α-cristobalite SiO2(101) with 4.9 single silanols per nm², reaction O-In(NMe2)2* + H2O → O-In(NMe2)(OH)* + HNMe2 (co-reactant's ligand exchange; following O-H* + In(NMe2)3 → O-In(NMe2)2* + HNMe2; the grafted In is bonded to one O and one OH of the surface), 1.63 nm² cell; r2SCAN+rVV10 (remark: the starting surface has a lower form); top of the slab's occupied states referenced to vacuum after the step once any gaseous product has left -6.23 eV; vacuum-referenced LUMO level of the slab after the step and desorption of any gaseous product -2.24 eV; Δμz per cell (z outward, surface after the step minus surface before, any gaseous product removed) -0.19 e Å
(2×1)-reconstructed Si0.5Ge0.5(100) surface with each dimer atom terminated by one hydrogen atom, etch step (*Si)GeH3 → *SiH + GeH2(g) (GeH2 leaving; once the site has reacted with 2 H2), Ge center with initial d(Ge–H) = 1.53, 1.53, 1.54 Å and d(Ge–Si) = 2.40 Å, breaking both the 1.53 and 2.40 Å bonds, cell area 1.22 nm²; r2SCAN+rVV10 (remark: its k-points omit Γ, so the gap may be too wide; one random arrangement of the alloy); slab HOMO energy vs. vacuum before the reaction step -5.11 eV; slab conduction band minimum (CBM) including surface states, relative to vacuum, before reaction -3.30 eV